| formula | system | method | remark | result |
|---|---|---|---|---|
| amorphous InGaZnO4 with a low mass density of 4.75 g cm⁻³ | In atom (neighbours O at 2.00, 2.06, 2.09 and 2.13 Å; nearest metal In at 3.26 Å; 2.4 Å from the defect) at an O vacancy (charge +2; the missing O was bonded to 3 In and 1 Ga; nearest metals In at 2.4 Å, In at 2.6 Å, Ga at 2.7 Å, In at 3.0 Å and Zn at 3.6 Å) | LAK ΔSCF on r²SCAN geometries | not checked against measurements; a learned potential made the glass; the structure isn't a minimum in HSE06; includes a lasting rearrangement of the glass; without the cell's charged background, about 0.2 eV higher per unit of positive charge | core-level In 3d binding-energy shift (relative to its element's mean in the defect-free film) 0.56 eV |
| amorphous In-Ga-O with In:Ga = 1:1 | In atom (with a share of the trapped electrons; neighbours O at 2.09, 2.10, 2.19 and 2.21 Å; nearest metal Ga at 2.97 Å; 1.91 Å from the defect) at an O vacancy (charge 0; the missing O was bonded to 2 In and 1 Ga; nearest metals Ga at 1.7 Å, In at 1.9 Å, In at 2.0 Å, Ga at 3.7 Å and In at 3.7 Å) | HSE06 ΔSCF on r²SCAN geometries | not checked against measurements; a learned potential made the glass; the structure isn't a minimum in HSE06 | core-level In 3d binding-energy shift (relative to its element's mean in the defect-free film) -0.06 eV |
| amorphous In-Ga-Zn-O (In:Ga:Zn = 2:1:2) | In atom (with a share of the trapped electrons; neighbours O at 2.20, 2.24, 2.24, 2.32 and 2.39 Å; nearest metal Zn at 2.87 Å; 1.86 Å from the defect) at an O vacancy (charge 0; the missing O was bonded to 2 In, 1 Ga and 1 Zn; nearest metals Zn at 1.5 Å, In at 1.9 Å, Ga at 2.5 Å, In at 2.6 Å and Zn at 3.1 Å) | r²SCAN ΔSCF | not checked against measurements; a learned potential made the glass | core-level In 3d binding-energy shift (relative to its element's mean in the defect-free film) -0.13 eV |
| amorphous In-Ga-O with In:Ga = 2:1 | In atom (neighbours O at 2.11, 2.20, 2.22, 2.22 and 2.32 Å; H at 1.94 Å; nearest metal Ga at 3.06 Å; 1.94 Å from the defect) at an O vacancy holding one H (charge +1; as H on metal; the missing O was bonded to 3 In and 1 Ga; nearest metals In at 2.1 Å, Ga at 2.1 Å, In at 2.4 Å, In at 2.6 Å and In at 3.3 Å) | r²SCAN ΔSCF | not checked against measurements; a learned potential made the glass; without the cell's charged background, about 0.2 eV higher per unit of positive charge | core-level In 3d binding-energy shift (relative to its element's mean in the defect-free film) 0.44 eV |
| amorphous In-Ga-Zn oxide (In:Ga:Zn = 3:1:1) | In atom (neighbours O at 2.12, 2.14, 2.15, 2.21, 2.22 and 2.35 Å; nearest metal Ga at 2.90 Å), defect-free, quenched sample 1 | LAK ΔSCF on r²SCAN geometries | not checked against measurements; a learned potential made the glass | core-level In 3d binding-energy shift (relative to its element's mean in the defect-free film) 0.15 eV |
| amorphous Al2O3 on amorphous InGa3Zn2O8 | In atom (bonded to 5 O at 2.10 to 2.20 Å; 6.7 Å into the amorphous InGa3Zn2O8 from the interface) in a stack | PBEsol ΔSCF on HSE06 geometries | atoms' shifts narrowly missed their lab check; one small model of the interface | core-level In 3d binding-energy shift (relative to the mean line inside the amorphous InGa3Zn2O8) 0.07 eV; initial-state part of the In 3d shift (relative to the mean line inside the amorphous InGa3Zn2O8) 0.04 eV; final-state (screening) part of the In 3d shift (relative to the mean line inside the amorphous InGa3Zn2O8) 0.03 eV |
| amorphous In-Ga-Zn-O (In:Ga:Zn = 5:1:6) | In atom (neighbours O at 2.11, 2.18, 2.24, 2.25 and 2.29 Å; H at 1.87 Å; nearest metal In at 3.07 Å; 1.87 Å from the defect) at an O vacancy holding two H (charge +2; as one H on metal and a hydroxyl; the missing O was bonded to 3 In; nearest metals In at 2.0 Å, In at 2.3 Å, In at 2.6 Å, In at 2.9 Å and In at 3.3 Å) | LAK ΔSCF on r²SCAN geometries | not checked against measurements; a learned potential made the glass; without the cell's charged background, about 0.2 eV higher per unit of positive charge | core-level In 3d binding-energy shift (relative to its element's mean in the defect-free film) 0.13 eV |
| amorphous In-Ga-Zn-O (In:Ga:Zn = 10:1:1) | In atom (neighbours O at 2.12, 2.13, 2.15, 2.18, 2.29 and 2.31 Å; nearest metal In at 3.11 Å; 2.67 Å from the defect) at interstitial H (charge +1; as a hydroxyl; nearest metals In at 2.6 Å, In at 2.7 Å, In at 2.8 Å, Ga at 3.0 Å and In at 3.2 Å) | HSE06 ΔSCF on r²SCAN geometries | not checked against measurements; a learned potential made the glass; without the cell's charged background, about 0.2 eV higher per unit of positive charge | core-level In 3d binding-energy shift (relative to its element's mean in the defect-free film) -0.04 eV |
| amorphous In-Ga-Zn-O (In:Ga:Zn = 1:1:2) | In atom (with a share of the trapped electrons; neighbours O at 2.18, 2.19, 2.31 and 2.32 Å; nearest metal In at 2.89 Å; 3.76 Å from the defect) at interstitial H (charge -1; as a hydroxyl; nearest metals Ga at 2.3 Å, Zn at 2.4 Å, Zn at 2.5 Å, Zn at 2.5 Å and In at 3.1 Å) | HSE06 ΔSCF on r²SCAN geometries | not checked against measurements; a learned potential made the glass; it may ionize in a larger cell; metals trap two of the electrons, and in HSE06 such forms are almost never as stable as charge +1; without the cell's charged background, about 0.2 eV higher per unit of positive charge | core-level In 3d binding-energy shift (relative to its element's mean in the defect-free film) -0.74 eV |
| amorphous In-Ga-Zn-O (In:Ga:Zn = 4:2:3) | In atom (with a share of the trapped electrons; neighbours O at 2.08, 2.11 and 2.13 Å; nearest metal Zn at 2.63 Å; 3.43 Å from the defect) at interstitial H (charge -1; as a hydroxyl; nearest metals Zn at 2.3 Å, Zn at 2.3 Å, Zn at 2.5 Å, In at 2.7 Å and In at 3.1 Å) | r²SCAN ΔSCF | not checked against measurements; a learned potential made the glass; it may ionize in a larger cell; metals trap two of the electrons, and in HSE06 such forms are almost never as stable as charge +1; without the cell's charged background, about 0.2 eV higher per unit of positive charge | core-level In 3d binding-energy shift (relative to its element's mean in the defect-free film) -0.91 eV |
| amorphous In-Zn-O with In:Zn = 1:3 | In atom (neighbours O at 2.16, 2.18, 2.18, 2.20, 2.23 and 2.34 Å; nearest metal Zn at 3.03 Å), pristine structure from quench run 4 | HSE06 ΔSCF on r²SCAN geometries | not checked against measurements; a learned potential made the glass | core-level In 3d binding-energy shift (relative to its element's mean in the defect-free film) -0.04 eV |
| Al2O3 on In0.5Ga0.5As(001) (As-term.) | In atom (bonded to 4 As at 2.61 to 2.62 Å; 8.4 Å into the In0.5Ga0.5As from the interface) in a stack | HSE06 ΔSCF | atoms' shifts narrowly missed their lab check; one small model of the interface; the alloy is an ordered stand-in | core-level In 3d binding-energy shift (relative to the mean line inside the In0.5Ga0.5As) -0.01 eV |
| amorphous In-Ga-Zn-O (In:Ga:Zn = 1:3:2) | In atom (neighbours O at 2.05, 2.09, 2.10 and 2.16 Å; nearest metal Ga at 3.17 Å; 2.1 Å from the defect) at an O vacancy (charge +2; the missing O was bonded to 2 In, 1 Ga and 1 Zn; nearest metals In at 2.1 Å, Ga at 2.2 Å, Zn at 2.5 Å, Zn at 3.6 Å and In at 3.6 Å) | r²SCAN ΔSCF | not checked against measurements; a learned potential made the glass; without the cell's charged background, about 0.2 eV higher per unit of positive charge | core-level In 3d binding-energy shift (relative to its element's mean in the defect-free film) 0.31 eV |
| amorphous In-Ga-Zn oxide (In:Ga:Zn = 4:1:1) | In atom (neighbours O at 2.03, 2.04, 2.22 and 2.60 Å; H at 1.80 Å; nearest metal In at 3.32 Å; 1.8 Å from the defect) at an O vacancy holding one H (charge +1; as H on metal; the missing O was bonded to 4 In; nearest metals In at 2.0 Å, In at 2.1 Å, In at 2.2 Å, In at 2.8 Å and In at 3.7 Å) | LAK ΔSCF on r²SCAN geometries | not checked against measurements; a learned potential made the glass; without the cell's charged background, about 0.2 eV higher per unit of positive charge | core-level In 3d binding-energy shift (relative to its element's mean in the defect-free film) 0.26 eV |
| In2O3 in the amorphous phase | In atom (with a share of the trapped electrons; neighbours O at 2.08, 2.09, 2.27 and 2.31 Å; nearest metal In at 2.83 Å; 2.79 Å from the defect) at interstitial H (charge -1; as a hydroxyl; nearest metals In at 2.6 Å, In at 2.7 Å, In at 2.8 Å, In at 2.8 Å and In at 3.1 Å) | LAK ΔSCF on r²SCAN geometries | not checked against measurements; a learned potential made the glass; it may ionize in a larger cell; metals trap two of the electrons, and in HSE06 such forms are almost never as stable as charge +1; includes a lasting rearrangement of the glass; without the cell's charged background, about 0.2 eV higher per unit of positive charge | core-level In 3d binding-energy shift (relative to its element's mean in the defect-free film) -0.32 eV |
| amorphous In-Zn oxide (In:Zn = 2:1) | In atom (with a share of the trapped electrons; neighbours O at 2.08, 2.13 and 2.13 Å; nearest metal In at 2.71 Å; 3.49 Å from the defect) at interstitial H (charge -1; as a hydroxyl; nearest metals Zn at 2.2 Å, In at 2.6 Å, Zn at 2.9 Å, In at 3.1 Å and In at 3.1 Å) | HSE06 ΔSCF on r²SCAN geometries | not checked against measurements; a learned potential made the glass; the structure isn't a minimum in HSE06; it may ionize in a larger cell; metals trap two of the electrons, and in HSE06 such forms are almost never as stable as charge +1; includes a lasting rearrangement of the glass; without the cell's charged background, about 0.2 eV higher per unit of positive charge | core-level In 3d binding-energy shift (relative to its element's mean in the defect-free film) -0.04 eV |
| amorphous In-Ga-Zn-O (In:Ga:Zn = 1:1:4) | In atom (neighbours O at 2.04, 2.15, 2.16, 2.23 and 2.38 Å; nearest metal Zn at 3.08 Å; 2.85 Å from the defect) at interstitial H (charge +1; as a hydroxyl; nearest metals In at 2.5 Å, Zn at 2.5 Å, Zn at 2.5 Å, Zn at 2.7 Å and In at 2.8 Å) | LAK ΔSCF on r²SCAN geometries | not checked against measurements; a learned potential made the glass; includes a lasting rearrangement of the glass; without the cell's charged background, about 0.2 eV higher per unit of positive charge | core-level In 3d binding-energy shift (relative to its element's mean in the defect-free film) 0.11 eV |
| amorphous In-Ga-Zn-O (In:Ga:Zn = 2:2:1) | In atom (neighbours O at 2.05, 2.15, 2.26, 2.40 and 2.64 Å; H at 1.72 Å; nearest metal Ga at 3.20 Å; 1.72 Å from the defect) at interstitial H (charge -1; as H on metal; nearest metals In at 1.7 Å, Ga at 2.5 Å, Ga at 2.6 Å, Ga at 3.3 Å and Ga at 3.3 Å) | r²SCAN ΔSCF | not checked against measurements; a learned potential made the glass; the structure isn't a minimum in HSE06; usually not the lowest form at this charge; without the cell's charged background, about 0.2 eV higher per unit of positive charge | core-level In 3d binding-energy shift (relative to its element's mean in the defect-free film) -0.06 eV |
| amorphous In-Ga-Zn oxide (In:Ga:Zn = 2:1:1) | In atom (neighbours O at 2.07, 2.08, 2.12, 2.21, 2.29 and 2.41 Å; nearest metal In at 3.18 Å), defect-free, quenched sample 5 | HSE06 ΔSCF on r²SCAN geometries | not checked against measurements; a learned potential made the glass | core-level In 3d binding-energy shift (relative to its element's mean in the defect-free film) -0.22 eV |
| amorphous In-Ga-Zn oxide (In:Ga:Zn = 2:1:3) | random atom, defect-free | r²SCAN ΔSCF | not checked against measurements; a learned potential made the glass | core-level In 3d binding-energy shift (relative to its element's mean in the defect-free film, highest of 4 sites) 0.31 eV; scatter (1σ) of the core-level In 3d binding-energy shift (over 4 sites) 0.25 eV; core-level O 1s binding-energy shift (relative to its element's mean in the defect-free film, mean over 16 sites) 0.04 eV; core-level O 1s binding-energy shift (relative to its element's mean in the defect-free film, lowest of 16 sites) -1.12 eV; core-level O 1s binding-energy shift (relative to its element's mean in the defect-free film, highest of 16 sites) 0.74 eV; scatter (1σ) of the core-level O 1s binding-energy shift (over 16 sites) 0.46 eV |
| amorphous In-Zn-O with In:Zn = 1:1 | In atom (neighbours O at 2.11, 2.15, 2.26 and 2.28 Å; H at 1.76 Å; nearest metal Zn at 3.00 Å; 1.76 Å from the defect) at an O vacancy holding one H (charge +1; as H on metal; the missing O was bonded to 3 In and 1 Zn; nearest metals In at 2.0 Å, In at 2.3 Å, In at 2.5 Å, Zn at 2.6 Å and Zn at 2.6 Å) | r²SCAN ΔSCF | not checked against measurements; a learned potential made the glass; without the cell's charged background, about 0.2 eV higher per unit of positive charge | core-level In 3d binding-energy shift (relative to its element's mean in the defect-free film) 0.02 eV |
| Al2O3 on InP(001) (In-term.) | In atom (bonded to 1 H at 1.74 Å, 1 O at 2.14 Å and 2 P at 2.56 to 2.63 Å; 0.5 Å into the InP from the interface) in a stack | HSE06 ΔSCF | atoms' shifts narrowly missed their lab check; one small model of the interface | core-level In 3d binding-energy shift (relative to the mean line inside the InP) -0.31 eV |
| amorphous In-Zn-O with In:Zn = 5:1 | metal atom (of those within 4 Å) whose 1s level changes most at interstitial H (charge +1) | LAK ΔSCF on r²SCAN geometries | not checked against measurements; a learned potential made the glass; without the cell's charged background, about 0.2 eV higher per unit of positive charge | core-level In 3d binding-energy shift (relative to its element's mean in the defect-free film, mean over 5 sites where that is In) 0.24 eV; core-level In 3d binding-energy shift (relative to its element's mean in the defect-free film, lowest of 5 sites where that is In) 0.16 eV; core-level In 3d binding-energy shift (relative to its element's mean in the defect-free film, highest of 5 sites where that is In) 0.37 eV |
| amorphous In-Ga-Zn-O (In:Ga:Zn = 3:2:1) | In atom (neighbours O at 2.06, 2.08, 2.12, 2.54 and 2.54 Å; H at 1.74 Å; nearest metal Zn at 3.03 Å; 1.74 Å from the defect) at interstitial H (charge -1; as H on metal; nearest metals In at 1.7 Å, In at 2.0 Å, Ga at 2.6 Å, Ga at 2.7 Å and Ga at 3.5 Å) | r²SCAN ΔSCF | not checked against measurements; a learned potential made the glass; usually not the lowest form at this charge; without the cell's charged background, about 0.2 eV higher per unit of positive charge | core-level In 3d binding-energy shift (relative to its element's mean in the defect-free film) -0.43 eV |